Calculated properties

When tetragonal Cu₂S is calculated with AMSET without the carriers' screening of phonons (r2SCAN's bands fitted to HSE06's, with spin-orbit coupling), the fraction of electron scattering due to polar phonons in the pure crystal at 300 K is 93 %, the AMSET peak σS² along the most favourable axis divided by σS² along the least favourable axis at equal n-type doping and 300 K is 1.0, the n-type PF_max at 300 K (AMSET, best axis) is 9.2 μW/(cm K²), the electrical conductivity σ calculated with AMSET for 10¹⁹ cm⁻³ electron doping at 300 K is 326 S/cm and the AMSET-calculated mobility at 300 K for an electron concentration of 10¹⁹ cm⁻³ is 203 cm2/V·s.
When Ba₅Bi₃ [P6₃/mcm] is calculated with r2SCAN+rVV10, quasi-harmonic to first order, the thermal pressure coefficient αK_T at 300 K calculated with r²SCAN is 1.39 MPa/K, the thermodynamic Gruneisen parameter γth at T = 300 K from the r2SCAN meta-GGA is 1.50 and the r2SCAN-calculated average linear thermal expansivity at T = 300 K is 18.8 10⁻⁶/K.
When the (013) face of Y₂Ni₂Al [Immm] (no spin) is calculated with DFT (r2SCAN), the work function is 3.42 eV.
When Ca₃AlGe₃ [Imm2] is calculated with DFT (r2SCAN), the ρ is 3.59 g/cm^3, the decomposition energy ΔEd (compound minus competing phases) is 54 meV/atom, the cohesive energy (E_coh) is 3.70 eV/atom and the DOS at EF is 0.40 per eV per atom.
We ran DFT (r2SCAN) on LaCu2Sb2 [Cmcm] and found that its cell volume per atom is 22.4 Å3/atom.
We ran DFT (r2SCAN) on TiVN [P31m] and found that its shear modulus G is 134 GPa and its Young's modulus E is 342 GPa.
When MgZrO₃ [R3c] is calculated with hybrid DFT (HSE06), the static relative permittivity is 18.2.
When Hf2CBi [P63/mmc] is calculated with r2SCAN with the coupling to phonons, the Sommerfeld constant γ from r2SCAN is 5.97 mJ/(mol K²).
We ran hybrid DFT (HSE06) on La₂Fe₂S₅ [Cmc2₁] and found that its calculated minimum direct energy gap is 2.00 eV.
We ran r2SCAN, with independent particles on Mn8H5 [P-3m1] and found that its extinction coefficient k of the film at 365 nm is 2.03 and its n (film, λ = 365 nm) is 2.45.
We ran HSE06+D3 on Ge₃As₂O₉ [P6₃/m] and found that its heat of formation is -1.51 eV/atom.
We ran DFT (r2SCAN) on Y2HfO5 [Cmcm] and found that its a-axis lattice thermal conductivity at 300 K (r2SCAN, phonon BTE) is 11.30 W/(m·K), its κL along b at 300 K (r2SCAN, phonon BTE) is 7.32 W/(m·K), its lattice thermal conductivity along the c axis at 300 K (BTE, r2SCAN) is 11.71 W/(m·K), its mean free path above which phonons carry half of the heat at 300 K (Boltzmann transport, r²SCAN) is 54.1 nm, its direction-averaged phonon thermal conductivity of the isotopically pure crystal at 300 K from the Boltzmann transport equation with r2SCAN is 10.13 W/(m·K) and its four-phonon contribution to the total scattering rate of heat-carrying phonons at 300 K (BTE, r2SCAN) is 5.6 %.
When YPt5Al2 [I4/mmm] is calculated with DFT (r2SCAN), the width of the hyperbolic energy window is 0.00 eV, the CIELAB chroma C*ab is 3, the perceptual lightness L* is 77, the red–green coordinate a* is 0.00, the yellowness (b*) is -3 and the minimum plasma energy over polarizations is 4.05 eV.
We ran hybrid DFT (HSE06) on Ag₂HgSnTe₂S₂ [C2] and found that its calculated bandgap energy is 0.75 eV.
We ran hybrid DFT (HSE06) on Ca₂BiH [P4/nmm] and found that its net spin moment is 0.00 μB per atom.
We ran r2SCAN with independent particles and HSE06's gap, at long wavelengths on BaSi₆ON₈ [Imm2] (gap: HSE06, wavelength: 589, thickness: 500) and found that its zero-frequency IPA refractive index n(0) is 1.95 and its long-wavelength birefringence in the independent-particle approximation is 0.011.
When ZrTe₃ [P2₁/m] is calculated with rev-vdW-DF2, the net spin moment is 0.00 μB per atom.
We ran DFT (r2SCAN) on Y5Si3H [P63/mcm] and found that its net spin moment is 0.00 μB per atom.
When MnNi6As [P4/mmm] is calculated with r2SCAN+rVV10, the cell volume per atom is 11.1 Å3/atom.
We ran r2SCAN+rVV10 on MgCdSe2 [P-4m2] and found that its a-axis lattice thermal conductivity at 300 K (r2SCAN, phonon BTE) is 7.22 W/(m·K), its κL along b at 300 K (r2SCAN, phonon BTE) is 7.22 W/(m·K), its lattice thermal conductivity along the c axis at 300 K (BTE, r2SCAN) is 6.01 W/(m·K), its mean free path above which phonons carry half of the heat at 300 K (Boltzmann transport, r²SCAN) is 71.8 nm, its direction-averaged phonon thermal conductivity of the isotopically pure crystal at 300 K from the Boltzmann transport equation with r2SCAN is 7.03 W/(m·K) and its four-phonon contribution to the total scattering rate of heat-carrying phonons at 300 K (BTE, r2SCAN) is 21.5 %.
We ran DFT (r2SCAN) on YNiGa4 [Cmcm] and found that its net spin moment is 0.00 μB per atom.
When Y₄Ti₃SnO₁₄ [R3̄m] is calculated with DFT (r2SCAN), the cell volume per atom is 12.0 Å3/atom.
When the (110) face of CsTlMnCl₄ [P4/nmm] is calculated with r2SCAN+U, the surface energy is 0.20 J m-2.
We ran PBEsol, with HSE06's band energies on 1T-HfS₂ and found that its weighted hole mobility μ(m*_DOS/me)^(3/2) is 55 cm2/V·s and its ab-plane hole mobility μh for tetragonal, trigonal or hexagonal symmetry is 16 cm2/V·s.
We ran DFT (r2SCAN) on Sc4TiN5 [I4/mmm] and found that its cell volume per atom is 10.9 Å3/atom.
We ran r2SCAN+rVV10 on InSnTe3 [R-3] and found that its shear modulus G is 13 GPa and its Young's modulus E is 34 GPa.
We ran DFT (r2SCAN) on the (110) face of PdB₂O₄ [I4̄2d] (remark: may be polar) and found that its surface energy is 1.29 J m-2.
We ran r2SCANh on Cd2V2O7 [C2/m] and found that its ε∞ is 4.02, its lowest optical phonon frequency at Γ is 84 cm^-1 and its maximum zone-center phonon frequency with LO-TO splitting is 1015 cm^-1.
We ran DFT (r2SCAN) on BaCdIn [C2/m] and found that its ρ is 6.21 g/cm^3, its decomposition energy ΔEd (compound minus competing phases) is 14 meV/atom, its cohesive energy (E_coh) is 2.35 eV/atom and its DOS at EF is 0.65 per eV per atom.
We ran DFT (r2SCAN) on the (100) surface of MgCdZn2S4 [Pc] and found that its surface energy is 0.51 J m-2.
We ran AMSET without the carriers' screening of phonons (r2SCAN's bands fitted to HSE06's, with spin-orbit coupling) on MgCdZn₂O₄ [Pc] (temperature: 900, bands: hse06, carriers: electrons, doping: 19) and found that its n-type Seebeck coefficient S (10¹⁹ cm⁻³, 900 K, AMSET) is -269 μV K⁻¹, its AMSET-calculated power factor (PF) at 900 K, maximised over electron concentration is 3.2 μW/(cm K²), its n-type PF_max at 900 K (AMSET, best axis) is 3.2 μW/(cm K²), its AMSET peak σS² along the most favourable axis divided by σS² along the least favourable axis at equal n-type doping and 900 K is 1.0 and its zT_max (n-type, 900 K, assumed κ_lat) is 0.23.
When Nb₃TeI₇ [P3m1] is calculated with r2SCAN+rVV10, the heat of formation is -0.68 eV/atom.